DFT results

- gaseous GaCl(OH2), name: aquachlorogallium: PBE0-D3(BJ)//ωB97X-D3(BJ) (remark: not checked against measurements) vertical ionization energy 9.25 eV, adiabatic ionization energy 8.55 eV, adiabatic electron affinity (the anion is in loosely held pieces) 0.41 eV, anion vertical detachment energy (the anion is in loosely held pieces) 0.85 eV
- Hf0.5Zr0.5O2 + 3.12 at.% Be (cation basis), orthorhombic Pbca, antipolar, with 1.56% of O sites empty to balance the dopant charge, relaxed lattice parameters and positions (zero stress), one Zr16Hf15BeO63 SQS, no configurational averaging: r²SCAN+rVV10 volume per cation site 33.30 Å³
- amorphous In-Ga-Zn-O (In:Ga:Zn = 1:1:4), O atom (bonded to 1 In, 1 Ga and 2 Zn; 3.22 Å from the defect) at an O vacancy (charge 0; the missing O was bonded to 1 Ga and 2 Zn; nearest metals Ga at 1.5 Å, Zn at 1.7 Å, Zn at 1.7 Å, Zn at 3.4 Å and Zn at 3.4 Å): HSE06 on r²SCAN geometries (remark: such values missed their lab check; a learned potential made the glass) quadrupole coupling C_Q of ¹⁷O -2.46 MHz
- N-doped tetragonal (P42/nmc) HfO2 with N on 3.12% of anion sites and charge-compensating O vacancies on 1.56% of O sites, Hf32O61N2 cell, energetically most favorable orientation of this phase when held to the polar phase's (111) plane at +2% equibiaxial strain: LDA (remark: not checked against measurements; the tetragonal cell is distorted, and is tetragonal only on average) shortest edge of the pseudocubic cell 5.026 Å, middle edge of the pseudocubic cell 5.060 Å, longest edge of the pseudocubic cell 5.127 Å
- surface reaction Ti(C2H5)(CH3)Cl2* + H* → Ti(CH3)Cl2* + C2H6* on the Al-terminated Al3Ti(110) surface: r²SCAN+rVV10//rev-vdW-DF2 (remark: this method puts whole depositions too far uphill; may include the slab's own magnetism) reaction energy (each species adsorbed separately) -0.34 eV
- initially bare Cu(111), after adsorbing 6.1 H per nm², 0.66 nm² cell: rev-vdW-DF2//r²SCAN+rVV10 (remark: r2SCAN+rVV10 missed its lab check on level shifts) work function 5.04 eV, change in work function from the unmodified surface -0.02 eV
- α-quartz SiO2 (space group P3_221, no. 154), fluorine in an interstitial position (F_i), charge -1, atom: O with 2 Si at 1.58 to 1.73 Å, 3.4 Å from the defect: PBEsol ΔSCF on r²SCAN geometries (remark: such values missed their lab check) core-level O 1s binding-energy shift (relative to the perfect crystal) -2.20 eV
- amorphous In-Ga-Zn-O (In:Ga:Zn = 3:1:1), O atom (bonded to 3 In; to 4 In without the defect; 2.44 Å from the defect) at an O vacancy holding one H (charge -1; as H on metal; the missing O was bonded to 3 In and 1 Ga; nearest metals Ga at 1.4 Å, In at 2.0 Å, In at 2.5 Å, In at 3.6 Å and Ga at 3.9 Å): LAK on r²SCAN geometries (remark: such values missed their lab check; a learned potential made the glass; metals trap two of the electrons, and in HSE06 such forms are almost never as stable as charge +1) quadrupole coupling C_Q of ¹⁷O 1.87 MHz
- fluorine transfer from adsorbed TaNF3 to the N-terminated ε-TaN(10-11) surface to form adsorbed TaNF2: rev-vdW-DF2 (remark: this method puts whole depositions too far uphill) reaction energy (each species adsorbed separately) -0.57 eV
- bare TiSi2 (C54) (001), reaction MoO2Cl2 → MoO2Cl* + Cl* at a full inhibitor layer of butanal (bound by butanal → C4H7O* + H*; 3.8 per nm²), less one molecule per cell,, 1.57 nm² supercell, gas pressure 10 Pa: transition-state theory on optB88-vdW//r²SCAN+rVV10 (remark: not checked against measurements; an unconfirmed saddle; the inhibitors move aside, over an unknown barrier; the slab has a lower form; with estimated vibrations) Arrhenius activation energy of the reaction from the adsorbed state (400 °C) 0.84 eV, log10 of the rate constant of the reaction from the adsorbed state in s⁻¹ (400 °C) 7.0, log10 of the forward rate per site in s⁻¹, ignoring the reverse reaction (400 °C) 4.2
- indium gallium oxide (amorphous, 1 In per 5 Ga), O atom (bonded to 3 Ga at 1.85 to 1.94 Å), pristine, quenched model 2: r²SCAN (remark: such values missed their lab check; a learned potential made the glass) quadrupole coupling C_Q of ¹⁷O 6.70 MHz, field-gradient asymmetry η 0.28
- N overlayer of adatoms on Si-terminated TaSi2(10-12), A = 1.53 nm²: RPBE//rev-vdW-DF2 (remark: not checked against measurements; the surface itself rearranges) mean formation energy per adsorbate (3.9 per nm², against N2(g)) -0.66 eV, mean formation energy per adsorbate (5.9 per nm², against N2(g)) -0.53 eV, mean formation energy per adsorbate (7.9 per nm², against N2(g)) -0.52 eV, mean formation energy per adsorbate (9.8 per nm², against N2(g)) -0.48 eV, mean formation energy per adsorbate (15.7 per nm², against N2(g)) -0.33 eV
- rutile TiO2 codoped with 2 Sc_Ti and 2 Cl_O per 8 f.u., lowest arrangement found, stress-free, space group Imma, the ideal rutile cell's axes a ≤ b: LDA (remark: the same calculation in PBEsol on the r2SCAN+rVV10 structure missed its lab check) optical permittivity along a 6.35, optical permittivity along b 6.35, optical permittivity along c 7.08
- Au4 cluster on Ta(110), most stable structure located, not reacted with the substrate: r²SCAN+rVV10 (remark: this method missed its lab check) binding energy per atom against isolated adatoms (positive if bound) -0.02 eV, energy to detach one atom as an isolated adatom 0.00 eV, energy per atom relative to the bulk metal -0.92 eV, binding energy per atom against free atoms (positive if bound) 4.74 eV, energy to split into adsorbed clusters of 2 and 2 atoms 0.05 eV
- OH/H-terminated Si(100)-(2×1) (one of each per dimer, all OH on the same side of the dimer row), N atom (in C12H33HfN4; bonded to H, 2 C and Hf) of reacted Hf(NEtMe)4 (turned into C12H33HfN4 (with H from the slab, on O)), θ = 0.42 nm⁻²: HSE06 ΔSCF on r²SCAN+rVV10 geometries (remark: not checked against measurements; other products may be lower) core-level N 1s binding-energy shift (relative to N bonded to 2 C and Hf in gaseous Hf(NEtMe)4) 1.63 eV
- Cu at the (11-22)[1-100] symmetric tilt grain boundary of hcp Ru, 1 solute atom per 0.95 nm²: r²SCAN (remark: only its sign was checked against measurements; the host has moments that may be an artifact) Rice-Wang change in the work of separation per solute atom (negative if embrittling) (solute at its most stable site on either fracture surface) -0.96 eV, change in the work of separation per area (solute at its most stable site on either fracture surface) -0.16 J/m²